First-principles data

amorphous InGaZnO4 (cooled at 270 K/ps), Zn atom (bonded to 4 O at 1.93 to 2.09 Å), defect-free, quenched sample 8 by LAK on r2SCAN geometries (remark: such values missed their lab check; a learned potential made the glass) => quadrupole coupling C_Q of ⁶⁷Zn 26.9 MHz
amorphous In-Zn oxide (In:Zn = 1:3), Zn atom (bonded to 5 O at 2.01 to 2.15 Å), defect-free, quenched sample 1 by HSE06 on r2SCAN geometries (remark: such values missed their lab check; a learned potential made the glass) => quadrupole coupling C_Q of ⁶⁷Zn 10.7 MHz
a-InGaZnO (In:Ga:Zn = 1:1:2), Zn atom (bonded to 5 O; 2.61 Å from the defect) at interstitial H (charge -1; as a hydroxyl; nearest metals In at 2.5 Å, In at 2.6 Å, Zn at 2.6 Å, Zn at 2.8 Å and In at 2.9 Å) by HSE06 on r2SCAN geometries (remark: such values missed their lab check; a learned potential made the glass; metals trap two of the electrons, and in HSE06 such forms are almost never as stable as charge +1) => quadrupole coupling C_Q of ⁶⁷Zn 15.0 MHz